{"formula": "amorphous SiO2 surface bearing 4.1 OH groups per nm²", "case": "reaction O-H* + MoO2Cl2 → O-MoO2Cl* + HCl at a full inhibitor layer of benzotriazole (bound by benzotriazole + OH* → C6H4N3* + H2O; 2.1 per nm²), less one molecule per cell,, cell footprint 1.45 nm²", "xc": "rev-vdW-DF2//r2SCAN+rVV10", "remark": "not checked against measurements; one patch of a glass that a learned potential made; the reference layer relaxed to a lower form; the slab has a lower form", "transition-state energy relative to the separated reactants [eV]": 0.32, "E_a from the adsorbed state [eV]": 0.92, "ΔE_r for forming the adsorbed products from the non-interacting reactants [eV]": 0.01, "ΔE_rxn (separated reactants → separated products) [eV]": 0.31}
{"formula": "c-BAs", "case": "N at the As position, charge state -1, 1 unpaired electron, off-center N, free-carrier scattering neglected, defect concentration 1×10²⁰ cm⁻³", "xc": "PBEsol (partly with r2SCAN force constants) + T-matrix and Boltzmann transport", "remark": "the same calculation in r2SCAN missed its lab check on dopants that give free carriers; leaves out scattering by the defect's spin or reorientation; from a small supercell, whose images affect the defect strongly", "relative lowering of the 300 K lattice thermal conductivity [%]": 89, "additional thermal resistivity at 300 K [m K/kW]": 6.4}
{"formula": "bare tungsten(110)", "case": "reaction CoCp2 → C10H9Co* + H* (by C-H scission; CoCp2 = bis(cyclopentadienyl)cobalt), cell footprint 1.13 nm²", "xc": "RPBE//r2SCAN+rVV10", "remark": "r2SCAN+rVV10 missed its lab check on barriers", "transition-state energy relative to the separated reactants [eV]": -1.17}
{"formula": "clean anatase TiO2(101)", "case": "surface Ti atom (bonded to 5 O, and to Cl of the adsorbate; 0.7 Å below the adsorbate-free surface's top heavy atom; one of 3 alike) beside the adsorbed product of the step HfCl4 → HfCl3* + Cl*, surface coverage 0.86 nm⁻²", "xc": "r2SCAN ΔSCF on r2SCAN+rVV10 geometries", "remark": "its lab check passed, but had no case like this; the product may have lower forms; less sure for a transition metal in a compound", "initial-state contribution to the substrate-referenced titanium 2p3/2 binding-energy shift [eV]": -0.04}
{"formula": "*RhCl(CO) → *Rh(CO) + *Cl on the Al/Rh-terminated RhAl(110) facet", "xc": "rev-vdW-DF2", "transition-state Rh–Cl bond length for the bond being broken [Å]": 2.99, "TS imaginary mode frequency with a frozen slab (absolute value) [cm⁻¹]": 79, "net atomic Bader charges summed over the adsorbate in the transition state [e]": -1.54, "ZPE difference between transition state and initial state [eV]": -0.02}
{"formula": "interstitial F at the Σ3 (111)[1-10] symmetric tilt grain boundary in CsCl-type RuAl", "case": "solute coverage of 1.62 nm⁻²", "xc": "RPBE", "remark": "not checked against measurements", "segregation energy relative to the equivalent site in bulk RuAl (negative if bound), most stable site [eV]": -2.44}
{"formula": "isolated neutral Fe–Te atom pair", "case": "screened-to-unscreened ratio of the internuclear potential, for the lowest state found", "xc": "scalar-relativistic r2SCAN", "remark": "not checked against measurements", "screening function φ(2.2 Å)": -0.000309}
{"formula": "zircon-type HfSiO4", "case": "Si-site vacancy, charge -2, spin 1, about C2 symmetry, nucleus: Si with 4 O at 1.62 to 1.63 Å, 3.4 Å from the atom with the most spin, mean of 2 alike", "xc": "PBEsol on HSE06 geometries", "remark": "this charge is never the stable one; the isotropic part lacks core polarization", "²⁹Si Fermi contact term [MHz]": 0.19, "anisotropic ²⁹Si hyperfine constant b (A∥ = a + 2b) [MHz]": -0.22}